First-principles data

Compound, Space group, Case, Functional, Surface energy σ [J m⁻²]
(100) strontium zincate surface, Pna2₁, 9.4 Å film, MACE-MPA-0 (machine-learned potential), 0.63